H interstitial at the (a+c)-type threading dislocation of mixed character in hexagonal aluminum nitride [P6$_3$mc, hexagonal] (1/3⟨11-23⟩(1-100) slip system, dislocation line along [0001], lowest-energy core configuration found, 1 defect per 10.0 Å of dislocation length) was studied in HSE06 on r2SCAN geometries (remark: not checked against measurements), where its most stable charge state at the dislocation core with the Fermi level at mid-gap equals 1 e, its equilibrium charge state q in the bulk for E$_F$ = E$_{VBM}$ + E$_g$/2 equals 1 e, its (+1/-1) transition level above the bulk valence band maximum for the defect at the dislocation core equals 3.29 eV, its (-1/-2) transition level above the bulk valence band maximum for the defect at the dislocation core equals 4.10 eV, its (-2/-3) transition level above the bulk valence band maximum for the defect at the dislocation core equals 4.11 eV and its (+1/-1) transition level above the bulk valence band maximum for the defect in bulk material equals 3.23 eV.